ordered W0.5Mo0.5O2 (space group Cm), atomically thin sheet, 1 layer | PBE+D3(BJ) | average nearest-neighbour interatomic distance: 2.038 Å | vertical distance between the top and bottom atoms: 2.470 Å | lattice constant a: 2.825 Å | unit cell dimension b: 4.894 Å
TaVC2 (space group R-3m), (10-10) face, 3.6 Å film | PBE | average nearest-neighbour interatomic distance: 2.044 Å | film thickness t from the outermost nuclear positions: 2.227 Å | min. internuclear distance: 1.996 Å
WMo2, (110) film, about 9 Å thick, with Ta for the outermost Mo | PBEsol | average nearest-neighbour interatomic distance: 2.677 Å | vertical distance between the top and bottom atoms: 6.730 Å | distance from a substituent to the closest unsubstituted atom of the slab: 2.702 Å
ordered LiCl0.6Br0.4 (space group R-3m), (11-20) face, 7.2 Å film | LDA | average nearest-neighbour interatomic distance: 2.367 Å | film thickness t from the outermost nuclear positions: 5.894 Å | min. internuclear distance: 2.308 Å
Si3C (space group R3m), (11-20) face, 4.9 Å film | PBEsol | average nearest-neighbour interatomic distance: 1.979 Å | film thickness t from the outermost nuclear positions: 4.490 Å | min. internuclear distance: 1.808 Å
rock-salt YSb (space group Fm-3m), (001) surface, 12.2 Å film | PBEsol | average nearest-neighbour interatomic distance: 3.020 Å | film thickness t from the outermost nuclear positions: 9.431 Å | min. internuclear distance: 2.978 Å
ordered Ga0.4Al0.6P0.8As0.2 (space group R3m), (11-20) face, 7.9 Å film | PBE | average nearest-neighbour interatomic distance: 2.362 Å | film thickness t from the outermost nuclear positions: 6.707 Å | min. internuclear distance: 2.334 Å
ordered Hf0.5Ti0.5O2 (space group Pmn21), (100) face, 3.9 Å film | PBEsol | average nearest-neighbour interatomic distance: 1.834 Å | film thickness t from the outermost nuclear positions: 2.442 Å | min. internuclear distance: 1.805 Å
HfSn2Se6 (space group C2/m), sheet, 2 layers | PBE+D3(BJ) | average nearest-neighbour interatomic distance: 2.701 Å | vertical distance between the top and bottom atoms: 9.306 Å | avg. interlayer spacing: 6.093 Å
gamma-GaSe, atomically thin sheet, 2 layers | PBE+D3(BJ) | average nearest-neighbour interatomic distance: 2.461 Å | vertical distance between the top and bottom atoms: 12.76 Å | avg. interlayer spacing: 7.948 Å
GaIn2As3, film with its surfaces parallel to the (11-20) planes, about 11 Å thick ({110} on the underlying cubic axes), with Sb for the outermost As | PBE | average nearest-neighbour interatomic distance: 2.583 Å | vertical distance between the top and bottom atoms: 9.783 Å | distance from a substituent to the closest unsubstituted atom of the slab: 2.626 Å
V2Cl (space group C222), (001) face, 11.5 Å film | PBE | average nearest-neighbour interatomic distance: 2.391 Å | film thickness t from the outermost nuclear positions: 9.562 Å | min. internuclear distance: 2.385 Å
ordered AlP0.5As0.5 (space group R3m), (11-20) face, 4.0 Å film | PBE | average nearest-neighbour interatomic distance: 2.348 Å | film thickness t from the outermost nuclear positions: 2.590 Å | min. internuclear distance: 2.301 Å
CuSe2 (space group Pnnm), (100) surface, 12.7 Å film | PBE | average nearest-neighbour interatomic distance: 2.409 Å | film thickness t from the outermost nuclear positions: 11.98 Å | min. internuclear distance: 2.367 Å
cubic SrSi2, (001) face, 9.8 Å film | r2SCAN (remark: doubtful) | average nearest-neighbour interatomic distance: 2.638 Å | min. internuclear distance: 2.347 Å
Ti3MoCN (space group Imm2), (010) surface, 4.2 Å film | PBEsol | average nearest-neighbour interatomic distance: 2.031 Å | film thickness t from the outermost nuclear positions: 2.567 Å | min. internuclear distance: 2.011 Å
ordered InP0.6As0.4 (space group Imm2), (100) face, 6.4 Å film | PBE | average nearest-neighbour interatomic distance: 2.579 Å | film thickness t from the outermost nuclear positions: 4.898 Å | min. internuclear distance: 2.540 Å
ScAl2P3 (space group P-6m2), (11-20) surface, 7.2 Å film | PBEsol | average nearest-neighbour interatomic distance: 2.420 Å | film thickness t from the outermost nuclear positions: 6.418 Å | min. internuclear distance: 2.373 Å
NiZrSi2 (space group Pmn21), (010) face, 11.4 Å film | PBE | average nearest-neighbour interatomic distance: 2.442 Å | film thickness t from the outermost nuclear positions: 9.616 Å | min. internuclear distance: 2.325 Å
PbCaB4C4 (space group I422), (100) face, 8.1 Å film | PBE | average nearest-neighbour interatomic distance: 1.723 Å | film thickness t from the outermost nuclear positions: 6.950 Å | min. internuclear distance: 1.432 Å
B1 NaI, (110) face, 9.0 Å film | PBEsol | average nearest-neighbour interatomic distance: 3.090 Å | film thickness t from the outermost nuclear positions: 7.009 Å | min. internuclear distance: 3.066 Å
NiCoSi4 (space group P4/mmm), (101) face, 9.2 Å film | PBEsol | average nearest-neighbour interatomic distance: 2.287 Å | film thickness t from the outermost nuclear positions: 7.619 Å | min. internuclear distance: 2.260 Å
AuSe (space group C2/m), (010) face, 3.7 Å film | PBEsol | average nearest-neighbour interatomic distance: 2.424 Å | film thickness t from the outermost nuclear positions: 3.026 Å | min. internuclear distance: 2.413 Å
NbAs2 (space group C2/m), (110) surface, 6.2 Å film | PBEsol | average nearest-neighbour interatomic distance: 2.603 Å | film thickness t from the outermost nuclear positions: 5.280 Å | min. internuclear distance: 2.577 Å